Calculated properties

According to r²SCAN with HSE06 band edges, the ErGa$_3$–AlN(0001) interface (remark: this method failed its lab check; 4f levels left out) has an electron barrier height of 1.94 eV and a hole barrier height of 3.66 eV.

At the r²SCAN+rVV10 level, Bi$_2$Se$_3$O$_{10}$(100) [C2/c] grown on ZnAs$_2$(100) [P2$_1$/c] shows a W$_{sep}$ of 0.32 J/m^2, a shortest interatomic distance across the interface of 2.08 angstrom and an interfacial dipole energy of 0.11 eV.

At the r²SCAN+rVV10 with HSE06 band edges level, Ti$_3$InN(110) [Pm-3m] deposited on LaYO$_3$(100) [Pnma] (remark: this method failed a lab check: a barrier's change between two metals on one substrate) shows an electron barrier height of 2.38 eV and a hole barrier height of 3.97 eV.

At the r2SCAN level, an a-SiO$_2$/largely crystalline HfO$_2$ stack with a dipole layer of AcO_x, 10.9×10¹⁴ cations cm⁻² (remark: a learned potential made the glass; this method failed its lab check) shows a ΔV$_T$ of -0.761 V, an increase in total thickness (Δd) of 4.992 angstrom and a per-cation energy referenced to the corresponding crystalline oxide of -0.543 eV.

At the r²SCAN+rVV10 level, AlSb(110) [F-43m] grown on ScAlN$_2$(110) [Pmc2$_1$] [wurtzite (10-10)] shows a W$_{sep}$ of 1.36 J/m^2, a shortest interatomic distance across the interface of 1.86 angstrom and an interfacial dipole energy of 2.18 eV.

At the r²SCAN+rVV10 level, WB$_2$(10-12) [P6$_3$/mmc] grown on ScVO$_4$(110) [I4$_1$/amd] (remark: this method failed a lab check: work of separation) shows a W$_{sep}$ of 1.33 J/m^2.

According to r²SCAN with HSE06 band edges, the Ni–AlGaN$_2$(10-10) interface (remark: this method failed its lab check) has an electron barrier height of 2.19 eV and a hole barrier height of 2.00 eV.

According to HSE06, As substituting for Si at the CoSi(001)/Si(001) interface (impurity sheet density 1.35×10¹⁴ cm⁻²) (remark: a nearly equal site gives another shift; an idealized interface; the same calculation in r2SCAN failed its lab check) has a change in n-type Schottky barrier height (doped − undoped) of -0.23 eV.

According to r2SCAN, Ge in place of Ga at the interface of Al(001) on GaAs(001), ending in As (1.56×10¹⁴ per cm²) (remark: the reference site may not be converged; an idealized interface; this method failed its lab check on Si and Ge) has an energy of segregation to the interface from within GaAs of -0.61 eV.

According to r2SCAN, C54-TiSi$_2$(111) contact on Si(001) with Bi_Si at the interface (impurity sheet density 1.12×10¹⁴ cm⁻²) (remark: an idealized interface; this method failed its lab check) has an electron Schottky barrier height of 0.33 eV and a p-type Schottky barrier height of 0.45 eV.

At the r²SCAN+rVV10 level, TaS$_2$(0001) [P6$_3$/mmc] grown on GdScO$_3$(001) [Pnma] (remark: this method failed a lab check: work of separation) shows a W$_{sep}$ of 0.62 J/m^2.

According to r²SCAN+rVV10, MoO$_2$(10-1) [P2$_1$/c] grown on Sb$_2$Te$_3$(0001) [R-3m] has a shortest interatomic distance across the interface of 3.13 angstrom and an interfacial dipole energy of 0.15 eV.

According to HSE06 + spin-orbit coupling, the In$_{0.3125}$Al$_{0.6875}$As$_{0.6875}$Sb$_{0.3125}$/MgS$_{1-x}$Se$_x$ (x = 0.75) heterojunction, coherently strained to (110)-oriented InP (remark: this method failed a lab check: barrier for electrons) has a barrier height for electrons going from In$_{0.3125}$Al$_{0.6875}$As$_{0.6875}$Sb$_{0.3125}$ to MgS$_{0.25}$Se$_{0.75}$ of -0.071 eV.

According to r2SCAN, the HfB$_2$–Cd$_2$SeTe(001) interface has a specific interfacial energy of 1.29 J/m^2.

According to r²SCAN+rVV10 with HSE06 band edges, scheelite-structured CaWO$_4$(001) with a Cr(110) overlayer has an electron barrier height of 1.15 eV.

According to r²SCAN with HSE06 band edges, the ScGa$_3$–GaAs(001) interface (remark: this method failed its lab check) has an electron barrier height of 0.15 eV and a hole barrier height of 1.08 eV.

At the r2SCAN level, Si(111)/Er$_3$Si$_5$(0001) heterointerface with Ga atoms occupying Si sites (impurity sheet density 1.3×10¹⁴ cm⁻²) (remark: a nearly equal site gives another shift; an idealized interface; this method failed its lab check) shows a ΔE vs. main interface site (Si site, Si interior) of 0.84 eV, an energy at the substitutional site in the sixth Si atomic layer relative to the main interface site of 0.67 eV, a site energy when replacing a host atom in the third silicon atomic layer, with the main interface site taken as zero of 0.37 eV, an energy for Si-site substitution in the second atomic layer of Si with respect to the main interfacial site of 0.00 eV, an energy with respect to the main interfacial site when replacing Si in the first atomic layer of silicon of 0.19 eV and an energy at an interstitial site in the interface with respect to the main interfacial site of 0.34 eV.

According to r²SCAN+rVV10, ZrRu(100) [Pm-3m] grown on HfO$_2$(100) [Pca2$_1$] has a shortest interatomic distance across the interface of 2.11 angstrom and an interfacial dipole energy of 0.39 eV.

According to r2SCAN, Ta$_3$Fe/a-ZrO$_2$ (remark: a learned potential made the glass) has a metal work function after separation from the dielectric of 4.017 eV and an unrelaxed W$_{sep}$ of 3.557 J/m^2.

According to HSE06 + spin-orbit coupling, the AlAs/GaAs$_{1-x}$Sb$_x$ (x = 0.3125) heterojunction, coherently strained to (001)-oriented GaAs has a barrier height for electrons going from AlAs to GaAs$_{0.6875}$Sb$_{0.3125}$ of 0.004 eV, a barrier height for holes going from AlAs to GaAs$_{0.6875}$Sb$_{0.3125}$ of -1.067 eV, a calculated energy gap of AlAs of 1.971 eV and a calculated energy gap of GaAs$_{0.6875}$Sb$_{0.3125}$ of 0.909 eV.

At the r2SCAN level, the HfGe–SiGe(001) interface shows a specific interfacial energy of 1.36 J/m^2.

At the r²SCAN+rVV10 with HSE06 band edges level, Hf$_2$Si(211) [I4/mcm] deposited on GaN(110) [F-43m] (remark: this method failed a lab check: a barrier's change between two metals on one substrate) shows an electron barrier height of 0.60 eV and a hole barrier height of 2.41 eV.

At the r²SCAN+rVV10 with HSE06 band edges level, the orthorhombic antimony selenide (100)/cubic rubidium hexachloroplatinate (110) heterointerface shows a barrier height for holes going from Sb$_2$Se$_3$ to Rb$_2$PtCl$_6$ of 2.26 eV and a barrier height for electrons going from Rb$_2$PtCl$_6$ to Sb$_2$Se$_3$ of 0.58 eV.

At the r²SCAN+rVV10 with HSE06 band edges level, P212121 KAs(010) on R3m InGaZnO4(11-20) shows a barrier height for holes going from KAs to InGaZnO$_4$ of 2.93 eV and a barrier height for electrons going from InGaZnO$_4$ to KAs of 1.29 eV.

According to r2SCAN, crystalline V$_3$HfN$_4$/a-HfO$_2$, interfacial oxygen 7 nm⁻² (remark: a learned potential made the glass) has a metal work function after separation from the dielectric of 6.137 eV.

At the r²SCAN+rVV10 with HSE06 band edges level, Co(100) [Fm-3m] deposited on Sr$_3$P$_2$O$_8$(01-15) [R-3m] (remark: this method failed a lab check: a barrier's change between two metals on one substrate) shows an electron barrier height of 2.86 eV and a hole barrier height of 4.67 eV.

At the r²SCAN+rVV10 level, Al(001) on B-ended NbB2(0001) (aluminium diboride structure) shows a W$_{sep}$ of 2.76 J/m^2, an interfacial work of adhesion (bounded above by 2γ of the metal) of 2.39 J/m^2, a contact angle (CA) of 0 degrees and an equilibrium interface separation d$_{eq}$ of 1.83 angstrom.

According to r²SCAN with HSE06 band edges, the Pd$_2$Ge–ZnO(0001) interface (remark: this method failed its lab check) has an electron barrier height of 0.18 eV and a hole barrier height of 2.32 eV.

According to r²SCAN+rVV10, MgB$_2$(10-11) [P6/mmm] grown on Cr$_2$AlC(10-10) [P6$_3$/mmc] has a W$_{sep}$ of 1.91 J/m^2, a shortest interatomic distance across the interface of 1.99 angstrom and a contact potential difference of -0.81 eV.

At the HSE06 level, Y impurity at the Ti site of the TiSi(101)/Si(001) heterointerface (impurity sheet density 1.69×10¹⁴ cm⁻²) (remark: another sort of site lies lower; an idealized interface; the same calculation in r2SCAN failed its lab check) shows an energy with respect to the main interfacial site when replacing Si in the first atomic layer of silicon of -0.08 eV, an energy on the Ti site in the first atomic layer of TiSi relative to the main interface site of 0.00 eV and a dopant energy on the Ti sublattice deep inside TiSi, relative to the primary interface site of 0.42 eV.

At the r²SCAN with HSE06 band edges level, RhGa on AlGaAs2(001) (remark: this method failed its lab check) shows an electron barrier height of 0.87 eV and a hole barrier height of 0.87 eV.

According to r²SCAN+rVV10, AgInS$_2$(103) [I-42d] grown on CuInSe$_2$(103) [I-42d], lattice match 3 has a W$_{sep}$ of 1.54 J/m^2, a shortest interatomic distance across the interface of 2.27 angstrom and a dipole at the interface of 0.60 eV.